Relaxed structures from a DFT study of the Si vacancy on Si-terminated ThSi2-type LaSi2(101)

They can include metastable forms and reference structures, such as a clean host or a free molecule. Learned potentials proposed many of the starting structures, and made any amorphous part.

A slab (La40Si95), relaxed in r2SCAN with the first 56 atoms held:
135
Lattice="8.7528 -14.378 0 8.7528 14.378 0 0 0 26" pbc="T T F"
La 8.753 -7.786 6.5
La 2.188 -0.597 6.5
La 6.565 -0.597 6.5
La 10.941 -0.597 6.5
La 15.317 -0.597 6.5
La 4.376 6.592 6.5
La 8.753 6.592 6.5
La 13.129 6.592 6.5
Si 8.753 -12.826 7.187
Si 6.565 -5.637 7.187
Si 10.941 -5.637 7.187
Si 4.376 1.552 7.187
Si 8.753 1.552 7.187
Si 13.129 1.552 7.187
Si 6.565 8.741 7.187
Si 10.941 8.741 7.187
Si 8.753 -10.602 7.898
Si 2.188 -3.413 7.898
Si 6.565 -3.413 7.898
Si 10.941 -3.413 7.898
Si 15.317 -3.413 7.898
Si 4.376 3.776 7.898
Si 8.753 3.776 7.898
Si 13.129 3.776 7.898
Si 6.565 -9.565 8.229
Si 10.941 -9.565 8.229
Si 4.376 -2.375 8.229
Si 8.753 -2.376 8.229
Si 13.129 -2.376 8.229
Si 6.565 4.814 8.229
Si 10.941 4.814 8.229
Si 8.753 12.002 8.229
Si 6.565 -7.34 8.94
Si 10.941 -7.34 8.94
Si 4.376 -0.151 8.94
Si 8.753 -0.151 8.94
Si 13.129 -0.151 8.94
Si 6.565 7.038 8.94
Si 10.941 7.038 8.94
Si 8.753 14.227 8.94
La 4.376 -5.191 9.627
La 8.753 -5.191 9.627
La 13.129 -5.191 9.627
La 2.188 1.998 9.627
La 6.565 1.998 9.627
La 10.941 1.998 9.627
La 15.317 1.998 9.627
La 8.753 9.187 9.627
La 8.753 -9.118 10.669
La 2.188 -1.929 10.669
La 6.565 -1.929 10.669
La 10.941 -1.929 10.669
La 15.317 -1.929 10.669
La 4.376 5.26 10.669
La 8.753 5.26 10.669
La 13.129 5.26 10.669
Si 8.758 -14.095 11.297
Si 6.564 -6.901 11.31
Si 10.932 -6.903 11.304
Si 4.37 0.286 11.301
Si 8.755 0.275 11.315
Si 13.126 0.274 11.314
Si 6.586 7.469 11.314
Si 10.941 7.474 11.312
Si 8.744 -11.873 12.034
Si 4.389 2.512 12.046
Si 6.576 -4.689 12.081
Si 10.932 -4.702 12.109
Si 8.754 2.503 12.062
Si 13.121 2.5 12.057
Si 6.562 9.691 12.074
Si 10.94 9.696 12.059
Si 4.388 -3.686 12.418
Si 8.753 -3.698 12.419
Si 13.126 -3.672 12.393
Si 2.193 3.475 12.408
Si 6.581 3.512 12.398
Si 10.936 3.501 12.423
Si 15.296 3.505 12.396
Si 8.745 10.683 12.429
Si 6.561 -8.652 13.031
Si 10.943 -8.683 13.008
Si 4.351 -1.455 13.04
Si 8.777 12.917 13.025
Si 8.755 -1.475 13.079
Si 13.125 -1.465 13.079
Si 6.571 5.723 13.087
Si 10.944 5.731 13.051
La 4.39 -6.499 13.643
La 13.115 -6.497 13.583
La 2.185 0.719 13.632
La 6.542 0.686 13.607
La 10.936 0.689 13.637
La 15.339 0.679 13.611
La 8.773 -6.527 13.698
La 8.763 7.879 13.655
La 8.656 -10.427 14.818
La 6.572 -3.162 14.946
La 15.285 -3.175 14.944
La 4.489 4.019 14.862
La 13.122 4.004 14.937
La 2.206 -3.195 14.961
La 10.943 -3.203 15.01
La 8.736 4.027 14.954
Si 10.915 -8.224 15.308
Si 6.54 -8.263 15.441
Si 4.371 -1.023 15.435
Si 8.781 13.325 15.41
Si 13.129 -1.06 15.518
Si 8.751 -1.049 15.511
Si 10.964 6.125 15.494
Si 6.604 6.169 15.579
Si 8.734 1.218 15.941
Si 13.147 1.199 15.967
Si 10.975 8.376 15.985
Si 8.995 -13.208 16.082
Si 6.686 -6.041 16.061
Si 4.104 1.212 16.059
Si 6.609 8.43 16.063
Si 10.724 -6.127 16.363
Si 13.099 -5.116 16.384
Si 8.699 -4.926 16.437
Si 6.499 1.995 16.462
Si 15.38 1.988 16.465
Si 4.413 6.882 16.509
Si 4.452 -5.226 16.589
Si 6.507 -0.399 16.619
Si 15.465 -0.408 16.625
Si 10.945 1.978 16.631
Si 13.191 6.744 16.644
Si 8.803 9.225 16.601
Si 10.943 -0.424 16.667
Si 2.21 -0.347 16.671
Si 8.856 6.813 16.724
Si 11.203 -8.166 17.712

A slab (La40Si95), relaxed in r2SCAN with the first 56 atoms held:
135
Lattice="8.7528 -14.378 0 8.7528 14.378 0 0 0 26" pbc="T T F"
La 8.753 -7.786 6.5
La 2.188 -0.597 6.5
La 6.565 -0.597 6.5
La 10.941 -0.597 6.5
La 15.317 -0.597 6.5
La 4.376 6.592 6.5
La 8.753 6.592 6.5
La 13.129 6.592 6.5
Si 8.753 -12.826 7.187
Si 6.565 -5.637 7.187
Si 10.941 -5.637 7.187
Si 4.376 1.552 7.187
Si 8.753 1.552 7.187
Si 13.129 1.552 7.187
Si 6.565 8.741 7.187
Si 10.941 8.741 7.187
Si 8.753 -10.602 7.898
Si 2.188 -3.413 7.898
Si 6.565 -3.413 7.898
Si 10.941 -3.413 7.898
Si 15.317 -3.413 7.898
Si 4.376 3.776 7.898
Si 8.753 3.776 7.898
Si 13.129 3.776 7.898
Si 6.565 -9.565 8.229
Si 10.941 -9.565 8.229
Si 4.376 -2.375 8.229
Si 8.753 -2.376 8.229
Si 13.129 -2.376 8.229
Si 6.565 4.814 8.229
Si 10.941 4.814 8.229
Si 8.753 12.002 8.229
Si 6.565 -7.34 8.94
Si 10.941 -7.34 8.94
Si 4.376 -0.151 8.94
Si 8.753 -0.151 8.94
Si 13.129 -0.151 8.94
Si 6.565 7.038 8.94
Si 10.941 7.038 8.94
Si 8.753 14.227 8.94
La 4.376 -5.191 9.627
La 8.753 -5.191 9.627
La 13.129 -5.191 9.627
La 2.188 1.998 9.627
La 6.565 1.998 9.627
La 10.941 1.998 9.627
La 15.317 1.998 9.627
La 8.753 9.187 9.627
La 8.753 -9.118 10.669
La 2.188 -1.929 10.669
La 6.565 -1.929 10.669
La 10.941 -1.929 10.669
La 15.317 -1.929 10.669
La 4.376 5.26 10.669
La 8.753 5.26 10.669
La 13.129 5.26 10.669
Si 8.758 -14.086 11.296
Si 6.566 -6.909 11.308
Si 10.945 -6.908 11.324
Si 4.365 0.279 11.293
Si 8.757 0.28 11.308
Si 13.128 0.282 11.319
Si 6.55 7.463 11.327
Si 10.944 7.473 11.313
Si 4.383 2.498 12.011
Si 8.741 -11.87 12.057
Si 6.574 -4.693 12.069
Si 10.936 -4.686 12.058
Si 8.758 2.505 12.057
Si 13.117 2.508 12.066
Si 6.55 9.688 12.062
Si 10.938 9.693 12.063
Si 4.386 -3.69 12.418
Si 8.756 -3.688 12.398
Si 13.12 -3.689 12.444
Si 2.182 3.49 12.402
Si 6.59 3.512 12.38
Si 10.932 3.51 12.424
Si 15.291 3.504 12.413
Si 8.743 10.682 12.411
Si 10.96 -8.668 13.025
Si 4.345 -1.462 13.036
Si 8.79 12.918 13.014
Si 6.565 -8.653 13.054
Si 8.731 -1.46 13.061
Si 13.142 -1.455 13.062
Si 6.543 5.726 13.096
Si 10.938 5.735 13.068
La 4.394 -6.503 13.638
La 2.187 0.721 13.645
La 6.537 0.688 13.595
La 10.934 0.698 13.631
La 15.343 0.681 13.622
La 8.745 7.88 13.621
La 8.763 -6.515 13.662
La 13.077 -6.477 13.742
La 4.473 3.963 14.787
La 8.67 -10.443 14.918
La 6.564 -3.166 14.942
La 10.865 -3.074 14.87
La 15.405 -3.13 14.893
La 8.699 4.053 14.946
La 2.209 -3.235 14.987
La 13.108 4.005 14.955
Si 10.657 -8.205 15.418
Si 4.367 -1.045 15.422
Si 8.834 13.325 15.393
Si 6.503 -8.245 15.462
Si 13.152 -1.086 15.519
Si 8.708 -1.022 15.505
Si 10.924 6.146 15.511
Si 6.482 6.144 15.55
Si 8.733 1.239 15.934
Si 10.854 -5.921 15.961
Si 13.141 1.178 15.96
Si 6.4 8.418 16.011
Si 8.988 -13.232 16.14
Si 6.764 -6.026 16.084
Si 4.1 1.189 16.076
Si 10.943 8.39 16.059
Si 8.786 -4.892 16.394
Si 4.49 -5.216 16.53
Si 6.495 1.996 16.465
Si 15.363 1.975 16.485
Si 8.643 9.186 16.506
Si 6.461 -0.392 16.606
Si 10.938 -0.425 16.646
Si 15.569 -0.411 16.648
Si 10.949 1.973 16.637
Si 8.699 6.784 16.629
Si 13.113 6.762 16.643
Si 2.249 -0.356 16.691
Si 4.019 6.362 16.663
Si 11.189 -9.748 17.063
Si 12.968 -5.724 17.191

A slab (La40Si95), relaxed in r2SCAN with the first 56 atoms held:
135
Lattice="8.7528 -14.378 0 8.7528 14.378 0 0 0 26" pbc="T T F"
La 8.753 -7.786 6.5
La 2.188 -0.597 6.5
La 6.565 -0.597 6.5
La 10.941 -0.597 6.5
La 15.317 -0.597 6.5
La 4.376 6.592 6.5
La 8.753 6.592 6.5
La 13.129 6.592 6.5
Si 8.753 -12.826 7.187
Si 6.565 -5.637 7.187
Si 10.941 -5.637 7.187
Si 4.376 1.552 7.187
Si 8.753 1.552 7.187
Si 13.129 1.552 7.187
Si 6.565 8.741 7.187
Si 10.941 8.741 7.187
Si 8.753 -10.602 7.898
Si 2.188 -3.413 7.898
Si 6.565 -3.413 7.898
Si 10.941 -3.413 7.898
Si 15.317 -3.413 7.898
Si 4.376 3.776 7.898
Si 8.753 3.776 7.898
Si 13.129 3.776 7.898
Si 6.565 -9.565 8.229
Si 10.941 -9.565 8.229
Si 4.376 -2.375 8.229
Si 8.753 -2.376 8.229
Si 13.129 -2.376 8.229
Si 6.565 4.814 8.229
Si 10.941 4.814 8.229
Si 8.753 12.002 8.229
Si 6.565 -7.34 8.94
Si 10.941 -7.34 8.94
Si 4.376 -0.151 8.94
Si 8.753 -0.151 8.94
Si 13.129 -0.151 8.94
Si 6.565 7.038 8.94
Si 10.941 7.038 8.94
Si 8.753 14.227 8.94
La 4.376 -5.191 9.627
La 8.753 -5.191 9.627
La 13.129 -5.191 9.627
La 2.188 1.998 9.627
La 6.565 1.998 9.627
La 10.941 1.998 9.627
La 15.317 1.998 9.627
La 8.753 9.187 9.627
La 8.753 -9.118 10.669
La 2.188 -1.929 10.669
La 6.565 -1.929 10.669
La 10.941 -1.929 10.669
La 15.317 -1.929 10.669
La 4.376 5.26 10.669
La 8.753 5.26 10.669
La 13.129 5.26 10.669
Si 8.733 -14.122 11.316
Si 6.578 -6.906 11.327
Si 10.936 -6.918 11.319
Si 4.374 0.275 11.296
Si 8.774 0.267 11.316
Si 13.128 0.276 11.307
Si 6.567 7.472 11.318
Si 10.935 7.485 11.316
Si 8.73 -11.883 11.987
Si 8.775 2.506 12.037
Si 6.577 -4.689 12.086
Si 10.95 -4.709 12.078
Si 4.396 2.487 12.063
Si 13.111 2.503 12.054
Si 6.564 9.687 12.085
Si 10.941 9.706 12.086
Si 2.192 3.495 12.321
Si 4.374 -3.671 12.398
Si 8.765 -3.707 12.445
Si 13.132 -3.707 12.409
Si 6.604 3.509 12.395
Si 10.943 3.516 12.425
Si 15.278 3.516 12.374
Si 8.753 10.722 12.436
Si 10.951 -8.7 13.045
Si 6.577 -8.638 13.084
Si 8.75 -1.483 13.079
Si 13.136 -1.479 13.059
Si 4.352 -1.449 13.091
Si 6.569 5.721 13.055
Si 10.938 5.747 13.058
Si 8.76 12.929 13.133
La 4.382 -6.487 13.615
La 2.154 0.738 13.578
La 6.598 0.689 13.562
La 8.733 7.893 13.65
La 13.113 -6.547 13.678
La 10.938 0.69 13.651
La 15.301 0.708 13.654
La 8.822 -6.503 13.767
La 8.707 -10.357 14.698
La 6.427 -3.119 14.909
La 11.008 -3.142 14.914
La 4.465 3.857 14.889
La 8.783 4.038 14.909
La 13.141 4.076 14.907
La 2.233 -3.202 14.964
La 15.353 -3.151 14.973
Si 11.187 -8.353 15.424
Si 4.329 -0.82 15.385
Si 8.706 -1.108 15.53
Si 13.15 -1.083 15.486
Si 6.606 6.103 15.464
Si 10.961 6.161 15.524
Si 6.6 -8.252 15.56
Si 8.864 13.392 15.633
Si 8.607 -13.087 15.928
Si 8.8 1.2 15.884
Si 13.101 1.198 15.874
Si 6.78 -5.966 16.02
Si 11.084 -6.096 16.091
Si 6.388 8.338 16.052
Si 10.932 8.414 16.057
Si 1.996 2.248 16.264
Si 13.114 -4.938 16.411
Si 6.683 1.994 16.442
Si 4.498 -5.189 16.476
Si 6.473 -0.347 16.514
Si 10.972 -0.514 16.633
Si 2.287 -0.161 16.649
Si 8.761 6.756 16.64
Si 13.167 6.793 16.624
Si 8.638 9.155 16.577
Si 9.01 -8.153 16.662
Si 15.28 -0.479 16.654
Si 10.97 1.866 16.791
Si 15.218 1.9 16.831
Si 10.795 -9.888 17.239
Si 8.952 -5.877 17.264

A slab (La40Si95), relaxed in r2SCAN with the first 56 atoms held:
135
Lattice="8.7528 -14.378 0 8.7528 14.378 0 0 0 26" pbc="T T F"
La 8.753 -7.786 6.5
La 2.188 -0.597 6.5
La 6.565 -0.597 6.5
La 10.941 -0.597 6.5
La 15.317 -0.597 6.5
La 4.376 6.592 6.5
La 8.753 6.592 6.5
La 13.129 6.592 6.5
Si 8.753 -12.826 7.187
Si 6.565 -5.637 7.187
Si 10.941 -5.637 7.187
Si 4.376 1.552 7.187
Si 8.753 1.552 7.187
Si 13.129 1.552 7.187
Si 6.565 8.741 7.187
Si 10.941 8.741 7.187
Si 8.753 -10.602 7.898
Si 2.188 -3.413 7.898
Si 6.565 -3.413 7.898
Si 10.941 -3.413 7.898
Si 15.317 -3.413 7.898
Si 4.376 3.776 7.898
Si 8.753 3.776 7.898
Si 13.129 3.776 7.898
Si 6.565 -9.565 8.229
Si 10.941 -9.565 8.229
Si 4.376 -2.375 8.229
Si 8.753 -2.376 8.229
Si 13.129 -2.376 8.229
Si 6.565 4.814 8.229
Si 10.941 4.814 8.229
Si 8.753 12.002 8.229
Si 6.565 -7.34 8.94
Si 10.941 -7.34 8.94
Si 4.376 -0.151 8.94
Si 8.753 -0.151 8.94
Si 13.129 -0.151 8.94
Si 6.565 7.038 8.94
Si 10.941 7.038 8.94
Si 8.753 14.227 8.94
La 4.376 -5.191 9.627
La 8.753 -5.191 9.627
La 13.129 -5.191 9.627
La 2.188 1.998 9.627
La 6.565 1.998 9.627
La 10.941 1.998 9.627
La 15.317 1.998 9.627
La 8.753 9.187 9.627
La 8.753 -9.118 10.669
La 2.188 -1.929 10.669
La 6.565 -1.929 10.669
La 10.941 -1.929 10.669
La 15.317 -1.929 10.669
La 4.376 5.26 10.669
La 8.753 5.26 10.669
La 13.129 5.26 10.669
Si 8.728 -14.108 11.313
Si 6.547 -6.912 11.319
Si 10.951 -6.903 11.302
Si 4.379 0.282 11.292
Si 8.771 0.273 11.313
Si 13.13 0.276 11.314
Si 6.567 7.473 11.316
Si 10.937 7.475 11.313
Si 8.736 -11.869 12.035
Si 8.763 2.509 12.036
Si 6.566 -4.689 12.079
Si 10.948 -4.704 12.104
Si 4.38 2.49 12.079
Si 13.131 2.505 12.062
Si 6.561 9.687 12.079
Si 10.944 9.696 12.068
Si 4.383 -3.692 12.407
Si 8.754 -3.672 12.388
Si 13.132 -3.697 12.404
Si 2.178 3.487 12.374
Si 6.579 3.513 12.397
Si 10.945 3.505 12.424
Si 15.312 3.512 12.414
Si 8.75 10.694 12.42
Si 10.957 -8.682 13.007
Si 6.553 5.725 13.046
Si 10.935 5.737 13.049
Si 6.567 -8.651 13.093
Si 4.378 -1.464 13.066
Si 8.76 -1.475 13.091
Si 13.123 -1.479 13.074
Si 8.751 12.91 13.081
La 2.164 0.69 13.549
La 4.364 -6.493 13.645
La 8.774 -6.492 13.589
La 6.589 0.696 13.558
La 13.119 -6.515 13.695
La 10.94 0.696 13.657
La 15.316 0.699 13.653
La 8.732 7.885 13.657
La 8.775 -10.327 14.841
La 2.23 -3.159 14.95
La 6.559 -3.171 14.943
La 4.364 3.893 14.921
La 8.756 4.047 14.892
La 13.137 4.058 14.926
La 10.914 -3.196 15.007
La 15.335 -3.154 14.953
Si 11.004 -8.172 15.291
Si 4.382 -0.862 15.335
Si 8.716 -1.054 15.519
Si 13.122 -1.092 15.498
Si 6.542 6.089 15.454
Si 10.926 6.13 15.508
Si 8.8 13.33 15.523
Si 6.559 -8.228 15.598
Si 8.713 -13.125 15.879
Si 8.783 1.241 15.898
Si 13.127 1.191 15.892
Si 6.527 -5.956 16.034
Si 6.449 8.327 16.043
Si 10.9 8.392 15.965
Si 11.179 -6.093 16.389
Si 8.788 -5.12 16.4
Si 13.203 -4.901 16.425
Si 2.096 2.023 16.404
Si 6.643 2.004 16.424
Si 8.763 -7.496 16.521
Si 2.281 -0.326 16.512
Si 6.484 -0.345 16.52
Si 4.333 -5.152 16.577
Si 10.965 -0.5 16.642
Si 15.286 -0.491 16.638
Si 8.676 6.719 16.636
Si 13.053 6.816 16.707
Si 8.675 9.12 16.659
Si 10.974 1.882 16.778
Si 15.278 1.891 16.768
Si 10.756 -8.18 17.687

A slab (La40Si95), relaxed in r2SCAN with the first 56 atoms held:
135
Lattice="8.7528 -14.378 0 8.7528 14.378 0 0 0 26" pbc="T T F"
La 8.753 -7.786 6.5
La 2.188 -0.597 6.5
La 6.565 -0.597 6.5
La 10.941 -0.597 6.5
La 15.317 -0.597 6.5
La 4.376 6.592 6.5
La 8.753 6.592 6.5
La 13.129 6.592 6.5
Si 8.753 -12.826 7.187
Si 6.565 -5.637 7.187
Si 10.941 -5.637 7.187
Si 4.376 1.552 7.187
Si 8.753 1.552 7.187
Si 13.129 1.552 7.187
Si 6.565 8.741 7.187
Si 10.941 8.741 7.187
Si 8.753 -10.602 7.898
Si 2.188 -3.413 7.898
Si 6.565 -3.413 7.898
Si 10.941 -3.413 7.898
Si 15.317 -3.413 7.898
Si 4.376 3.776 7.898
Si 8.753 3.776 7.898
Si 13.129 3.776 7.898
Si 6.565 -9.565 8.229
Si 10.941 -9.565 8.229
Si 4.376 -2.375 8.229
Si 8.753 -2.376 8.229
Si 13.129 -2.376 8.229
Si 6.565 4.814 8.229
Si 10.941 4.814 8.229
Si 8.753 12.002 8.229
Si 6.565 -7.34 8.94
Si 10.941 -7.34 8.94
Si 4.376 -0.151 8.94
Si 8.753 -0.151 8.94
Si 13.129 -0.151 8.94
Si 6.565 7.038 8.94
Si 10.941 7.038 8.94
Si 8.753 14.227 8.94
La 4.376 -5.191 9.627
La 8.753 -5.191 9.627
La 13.129 -5.191 9.627
La 2.188 1.998 9.627
La 6.565 1.998 9.627
La 10.941 1.998 9.627
La 15.317 1.998 9.627
La 8.753 9.187 9.627
La 8.753 -9.118 10.669
La 2.188 -1.929 10.669
La 6.565 -1.929 10.669
La 10.941 -1.929 10.669
La 15.317 -1.929 10.669
La 4.376 5.26 10.669
La 8.753 5.26 10.669
La 13.129 5.26 10.669
Si 8.754 -14.103 11.306
Si 6.568 -6.906 11.311
Si 10.941 -6.911 11.315
Si 4.375 0.275 11.306
Si 8.749 0.29 11.302
Si 13.133 0.29 11.302
Si 6.561 7.472 11.311
Si 10.941 7.468 11.323
Si 8.742 -11.874 12.034
Si 4.387 2.503 12.034
Si 6.57 -4.692 12.069
Si 10.941 -4.702 12.063
Si 8.76 2.519 12.056
Si 13.122 2.518 12.056
Si 6.559 9.685 12.069
Si 10.941 9.69 12.074
Si 4.381 -3.699 12.416
Si 8.76 -3.706 12.411
Si 13.122 -3.706 12.411
Si 2.188 3.477 12.403
Si 6.585 3.509 12.415
Si 10.941 3.52 12.438
Si 15.297 3.509 12.415
Si 8.749 10.679 12.416
Si 10.941 -8.677 13
Si 8.752 -1.468 13.035
Si 13.13 -1.468 13.035
Si 6.566 -8.638 13.05
Si 4.378 -1.478 13.055
Si 6.562 5.74 13.05
Si 10.941 5.745 13.095
Si 8.752 12.9 13.055
La 4.4 -6.497 13.649
La 2.188 0.668 13.63
La 6.567 0.683 13.623
La 10.941 0.688 13.615
La 15.316 0.683 13.623
La 8.729 7.881 13.649
La 8.764 -6.517 13.698
La 13.118 -6.517 13.698
La 8.707 -10.438 14.836
La 4.422 3.94 14.836
La 6.572 -3.191 14.946
La 10.942 -3.154 14.892
La 15.311 -3.19 14.946
La 2.188 -3.203 14.974
La 8.772 4.031 14.96
La 13.109 4.031 14.96
Si 10.941 -8.393 15.339
Si 6.562 -8.233 15.48
Si 4.386 -1.093 15.482
Si 8.756 -1.065 15.469
Si 13.126 -1.066 15.469
Si 6.566 6.145 15.479
Si 10.94 6.165 15.548
Si 8.744 13.284 15.482
Si 8.762 -13.214 15.918
Si 10.941 -6.155 15.874
Si 4.368 1.164 15.918
Si 8.749 1.2 15.892
Si 13.133 1.2 15.891
Si 6.758 -6.004 16.128
Si 6.371 8.374 16.127
Si 10.941 8.412 16.089
Si 4.467 -5.189 16.529
Si 12.876 -4.952 16.51
Si 9.006 -4.949 16.506
Si 8.662 9.188 16.529
Si 10.941 -0.426 16.648
Si 6.557 1.961 16.612
Si 10.941 1.977 16.601
Si 15.325 1.962 16.613
Si 2.188 -0.462 16.651
Si 6.583 -0.442 16.655
Si 15.299 -0.441 16.654
Si 2.188 1.939 16.652
Si 8.667 6.785 16.657
Si 13.214 6.786 16.657
Si 10.939 -5.044 18.015

A slab (La60Si144), relaxed in r2SCAN with the first 84 atoms held:
204
Lattice="13.1292 -14.378 0 13.1292 14.378 0 0 0 26" pbc="T T F"
La 8.753 -7.786 6.5
La 13.129 -7.786 6.5
La 17.506 -7.786 6.5
La 2.188 -0.597 6.5
La 6.565 -0.597 6.5
La 10.941 -0.597 6.5
La 15.317 -0.597 6.5
La 19.694 -0.597 6.5
La 24.07 -0.597 6.5
La 8.753 6.592 6.5
La 13.129 6.592 6.5
La 17.506 6.592 6.5
Si 13.129 -12.826 7.187
Si 6.565 -5.637 7.187
Si 10.941 -5.637 7.187
Si 15.317 -5.637 7.187
Si 19.694 -5.637 7.187
Si 4.376 1.552 7.187
Si 8.753 1.552 7.187
Si 13.129 1.552 7.187
Si 17.506 1.552 7.187
Si 21.882 1.552 7.187
Si 10.941 8.741 7.187
Si 15.317 8.741 7.187
Si 13.129 -10.602 7.898
Si 6.565 -3.413 7.898
Si 10.941 -3.413 7.898
Si 15.317 -3.413 7.898
Si 19.694 -3.413 7.898
Si 4.376 3.776 7.898
Si 8.753 3.776 7.898
Si 13.129 3.776 7.898
Si 17.506 3.776 7.898
Si 21.882 3.776 7.898
Si 10.941 10.965 7.898
Si 15.317 10.965 7.898
Si 10.941 -9.565 8.229
Si 15.317 -9.565 8.229
Si 4.376 -2.376 8.229
Si 8.753 -2.376 8.229
Si 13.129 -2.376 8.229
Si 17.506 -2.376 8.229
Si 21.882 -2.376 8.229
Si 6.565 4.814 8.229
Si 10.941 4.814 8.229
Si 15.317 4.814 8.229
Si 19.694 4.814 8.229
Si 13.129 12.002 8.229
Si 10.941 -7.34 8.94
Si 15.317 -7.34 8.94
Si 4.376 -0.151 8.94
Si 8.753 -0.151 8.94
Si 13.129 -0.151 8.94
Si 17.506 -0.151 8.94
Si 21.882 -0.151 8.94
Si 6.565 7.038 8.94
Si 10.941 7.038 8.94
Si 15.317 7.038 8.94
Si 19.694 7.038 8.94
Si 13.129 14.227 8.94
La 8.753 -5.191 9.627
La 13.129 -5.191 9.627
La 17.506 -5.191 9.627
La 2.188 1.998 9.627
La 6.565 1.998 9.627
La 10.941 1.998 9.627
La 15.317 1.998 9.627
La 19.694 1.998 9.627
La 24.07 1.998 9.627
La 8.753 9.187 9.627
La 13.129 9.187 9.627
La 17.506 9.187 9.627
La 8.753 -9.118 10.669
La 13.129 -9.118 10.669
La 17.506 -9.118 10.669
La 2.188 -1.929 10.669
La 6.565 -1.929 10.669
La 10.941 -1.929 10.669
La 15.317 -1.929 10.669
La 19.694 -1.929 10.669
La 24.07 -1.929 10.669
La 8.753 5.26 10.669
La 13.129 5.26 10.669
La 17.506 5.26 10.669
Si 13.129 -14.093 11.306
Si 6.565 -6.904 11.306
Si 10.941 -6.904 11.306
Si 15.317 -6.904 11.306
Si 19.694 -6.904 11.306
Si 4.376 0.285 11.306
Si 8.753 0.285 11.306
Si 13.129 0.285 11.306
Si 17.506 0.285 11.306
Si 21.882 0.285 11.306
Si 10.941 7.474 11.306
Si 15.317 7.474 11.306
Si 13.129 -11.873 12.064
Si 6.565 -4.684 12.064
Si 10.941 -4.684 12.064
Si 15.317 -4.684 12.064
Si 19.694 -4.684 12.064
Si 4.376 2.505 12.064
Si 8.753 2.505 12.064
Si 13.129 2.505 12.064
Si 17.506 2.505 12.064
Si 21.882 2.505 12.064
Si 10.941 9.694 12.064
Si 15.317 9.694 12.064
Si 10.941 -10.876 12.409
Si 15.317 -10.876 12.409
Si 4.376 -3.687 12.409
Si 8.753 -3.687 12.409
Si 13.129 -3.687 12.409
Si 17.506 -3.687 12.409
Si 21.882 -3.686 12.409
Si 6.565 3.502 12.409
Si 10.941 3.502 12.409
Si 15.317 3.502 12.409
Si 19.694 3.502 12.409
Si 13.129 10.691 12.409
Si 10.941 -8.653 13.046
Si 15.317 -8.653 13.046
Si 4.376 -1.464 13.046
Si 8.753 -1.464 13.046
Si 13.129 -1.464 13.046
Si 17.506 -1.464 13.046
Si 21.882 -1.464 13.046
Si 6.565 5.725 13.046
Si 10.941 5.725 13.046
Si 15.317 5.725 13.046
Si 19.694 5.725 13.046
Si 13.129 12.914 13.046
La 8.753 -6.497 13.619
La 13.129 -6.497 13.619
La 17.506 -6.497 13.619
La 2.188 0.692 13.619
La 6.565 0.692 13.619
La 10.941 0.692 13.619
La 15.317 0.692 13.619
La 19.694 0.692 13.619
La 24.07 0.692 13.619
La 8.753 7.881 13.619
La 13.129 7.881 13.619
La 17.506 7.881 13.619
La 13.129 -10.38 14.942
La 6.565 -3.191 14.942
La 10.941 -3.191 14.942
La 15.317 -3.191 14.942
La 19.694 -3.191 14.942
La 4.376 3.998 14.942
La 8.753 3.998 14.942
La 13.129 3.998 14.942
La 17.506 3.998 14.942
La 21.882 3.998 14.942
La 10.941 11.187 14.942
La 15.317 11.187 14.942
Si 10.941 -8.258 15.482
Si 15.317 -8.258 15.482
Si 4.376 -1.069 15.482
Si 8.753 -1.069 15.482
Si 13.129 -1.069 15.482
Si 17.506 -1.069 15.482
Si 21.882 -1.069 15.482
Si 6.565 6.12 15.482
Si 10.941 6.12 15.482
Si 15.317 6.12 15.482
Si 19.694 6.12 15.482
Si 13.129 13.309 15.482
Si 13.129 -13.198 15.955
Si 6.565 -6.009 15.955
Si 10.941 -6.009 15.955
Si 15.317 -6.009 15.955
Si 19.694 -6.009 15.955
Si 4.376 1.18 15.955
Si 8.753 1.18 15.955
Si 13.129 1.18 15.955
Si 17.506 1.18 15.955
Si 21.882 1.18 15.955
Si 10.941 8.369 15.955
Si 15.317 8.369 15.955
Si 8.753 -7.61 16.65
Si 13.129 -7.61 16.65
Si 17.506 -7.61 16.65
Si 8.753 -5.2 16.581
Si 13.129 -5.2 16.581
Si 17.506 -5.2 16.581
Si 2.188 -0.421 16.65
Si 6.565 -0.421 16.65
Si 10.941 -0.421 16.65
Si 15.317 -0.421 16.65
Si 19.694 -0.421 16.65
Si 24.07 -0.421 16.65
Si 2.188 1.989 16.581
Si 6.565 1.989 16.581
Si 10.941 1.989 16.581
Si 15.317 1.989 16.581
Si 19.694 1.989 16.581
Si 24.07 1.989 16.581
Si 8.753 6.768 16.65
Si 13.129 6.768 16.65
Si 17.506 6.768 16.65
Si 8.753 9.178 16.581
Si 13.129 9.178 16.581
Si 17.506 9.178 16.581
